Calculations on C2F2O4Xe (C2/m) (-3% biaxial strain in the (100) plane) with rVV10 yield an E_strained − E_unstrained of 1.431 meV per atom and an average in-plane stress (tensile positive) of -0.446 GPa.

With DFT (r2SCAN), we obtain for BiIn2Pd4SbZr4 (I-4) (+1.5% biaxial strain in the (001) plane) an E_strained − E_unstrained of 5.564 meV per atom and an average in-plane stress (tensile positive) of 2.704 GPa.